Within r2SCAN-D4//PBE0-D3(BJ), the gas-phase reaction MgCp2(C2H4) → MgCp2 + C2H4 (remark: not checked against measurements; a ligand is only loosely held) is found to have an enthalpy of bond dissociation at 298 K of 4.1 kJ mol⁻¹.
the gas-phase reaction InBr3(C2H4) → InBr3 + C2H4 was studied in ωB97M(2)//PBE0-D3(BJ) (remark: this method missed its lab check), where its enthalpy of bond dissociation at 298 K equals 48.5 kJ mol⁻¹.
Within PBE0-D3(BJ), the gas-phase reaction Mg(NEt2)2 → Mg(NEt2) + NEt2 (remark: not checked against measurements) is found to have an enthalpy of bond dissociation at 298 K of 280.4 kJ mol⁻¹ and a reaction entropy at 298 K and 1 bar of 179 J/(mol K).
the gas-phase reaction SbBr3 → SbBr2 + Br was studied in CCSD(T)//PBE0-D3(BJ), where its enthalpy of bond dissociation at 298 K equals 263.1 kJ mol⁻¹.
the gas-phase reaction WCl2(NMe2)4 → WCl2(NMe2)3 + NMe2 was studied in ωB97M(2)//PBE0-D3(BJ) (remark: not checked against measurements), where its enthalpy of bond dissociation at 298 K equals 210.8 kJ mol⁻¹.
the gas-phase reaction GeMe3Et → GeMe2Et + Me was studied in r2SCAN-D4//PBE0-D3(BJ), where its enthalpy of bond dissociation at 298 K equals 310.9 kJ mol⁻¹.
Within ωB97M-V//PBE0-D3(BJ), the gas-phase reaction ZrCl4(OMe2) → ZrCl4 + Me2O (remark: not checked against measurements) is found to have an enthalpy of bond dissociation at 298 K of 73.6 kJ mol⁻¹, a Gibbs free energy change of the reaction at 298 K and 1 bar of 29 kJ mol⁻¹, a Gibbs free energy change of the reaction at 500 K and 1 bar of -2 kJ mol⁻¹ and a Gibbs free energy change of the reaction at 700 K and 1 bar of -32 kJ mol⁻¹.
Within ωB97M(2)//PBE0-D3(BJ), the gas-phase reaction Ga(dmp) → Ga + dmp (dmp: 3-dimethylaminopropyl) (remark: not checked against measurements) is found to have an enthalpy of bond dissociation at 298 K of 295.2 kJ mol⁻¹.
the gas-phase reaction SbCl → Sb + Cl was studied in ωB97M-V//PBE0-D3(BJ), where its enthalpy of bond dissociation at 298 K equals 308.2 kJ mol⁻¹, its Gibbs free energy change of the reaction at 298 K and 1 bar equals 280 kJ mol⁻¹, its Gibbs free energy change of the reaction at 500 K and 1 bar equals 261 kJ mol⁻¹ and its Gibbs free energy change of the reaction at 700 K and 1 bar equals 242 kJ mol⁻¹.
the gas-phase reaction BH2(NHMe) → BH2 + NHMe was studied in ωB97M(2)//PBE0-D3(BJ) (remark: not checked against measurements), where its enthalpy of bond dissociation at 298 K equals 579.6 kJ mol⁻¹.
the gas-phase reaction Cr(CO)5(OH2) → Cr(CO)4(OH2) + CO was studied in ωB97M-V//PBE0-D3(BJ) (remark: this method missed its lab check; a structure keeps a stray imaginary mode), where its enthalpy of bond dissociation at 298 K equals 124.9 kJ mol⁻¹, its Gibbs free energy change of the reaction at 298 K and 1 bar equals 81 kJ mol⁻¹, its Gibbs free energy change of the reaction at 500 K and 1 bar equals 50 kJ mol⁻¹ and its Gibbs free energy change of the reaction at 700 K and 1 bar equals 19 kJ mol⁻¹.
the gas-phase reaction BiH2(NEt2) → BiH2 + NEt2 was studied in CCSD(T)//PBE0-D3(BJ) (remark: not checked against measurements), where its enthalpy of bond dissociation at 298 K equals 165.1 kJ mol⁻¹.
the gas-phase reaction SnCl3(iPr-amd) → SnCl3 + iPr-amd (iPr-amd: N,N'-diisopropylacetamidinato) was studied in ωB97M-V//PBE0-D3(BJ) (remark: not checked against measurements), where its enthalpy of bond dissociation at 298 K equals 328.8 kJ mol⁻¹, its Gibbs free energy change of the reaction at 298 K and 1 bar equals 266 kJ mol⁻¹, its Gibbs free energy change of the reaction at 500 K and 1 bar equals 222 kJ mol⁻¹ and its Gibbs free energy change of the reaction at 700 K and 1 bar equals 178 kJ mol⁻¹.
Within r2SCAN-D4//PBE0-D3(BJ), the gas-phase reaction NbBr3 → NbBr2 + Br (remark: not checked against measurements) is found to have an enthalpy of bond dissociation at 298 K of 363.8 kJ mol⁻¹.
the gas-phase reaction NbF5 → NbF4 + F was studied in ωB97M(2)//PBE0-D3(BJ) (remark: not checked against measurements), where its enthalpy of bond dissociation at 298 K equals 515.5 kJ mol⁻¹.
the gas-phase reaction ZnMe(CF3) → ZnMe + CF3 was studied in PBE0-D3(BJ) (remark: the same calculation in ωB97M-V missed its lab check), where its enthalpy of bond dissociation at 298 K equals 291.6 kJ mol⁻¹ and its reaction entropy at 298 K and 1 bar equals 157 J/(mol K).
Within r2SCAN-D4//PBE0-D3(BJ), the gas-phase reaction HfMe4 → HfMe3 + Me (remark: not checked against measurements) is found to have an enthalpy of bond dissociation at 298 K of 318.8 kJ mol⁻¹.
the gas-phase reaction ZnMe(OtBu) → Zn(OtBu) + Me was studied in PBE0-D3(BJ) (remark: the same calculation in ωB97M-V missed its lab check), where its enthalpy of bond dissociation at 298 K equals 305.7 kJ mol⁻¹ and its reaction entropy at 298 K and 1 bar equals 144 J/(mol K).
the gas-phase reaction GeF(OH)3 → Ge(OH)3 + F was studied in ωB97M(2)//PBE0-D3(BJ), where its enthalpy of bond dissociation at 298 K equals 536.5 kJ mol⁻¹.
the gas-phase reaction SeHPh → SeH + Ph was studied in r2SCAN-D4//PBE0-D3(BJ) (remark: not checked against measurements), where its enthalpy of bond dissociation at 298 K equals 296.1 kJ mol⁻¹.
the gas-phase reaction AlMe2Cl(CO) → AlMe2Cl + CO was studied in PBE0-D3(BJ) (remark: this method missed its lab check), where its enthalpy of bond dissociation at 298 K equals 37.5 kJ mol⁻¹ and its reaction entropy at 298 K and 1 bar equals 138 J/(mol K).
Within r2SCAN-D4//PBE0-D3(BJ), the gas-phase reaction Bi(OH)3 → Bi(OH)2 + OH (remark: not checked against measurements) is found to have an enthalpy of bond dissociation at 298 K of 327.0 kJ mol⁻¹.
the gas-phase reaction MnCl → Mn + Cl was studied in ωB97M(2)//PBE0-D3(BJ), where its enthalpy of bond dissociation at 298 K equals 347.8 kJ mol⁻¹.
Within r2SCAN-D4//PBE0-D3(BJ), the gas-phase reaction Ga(tfac)3 → Ga(tfac)2 + tfac (tfac: trifluoroacetylacetonato) (remark: not checked against measurements) is found to have an enthalpy of bond dissociation at 298 K of 375.1 kJ mol⁻¹.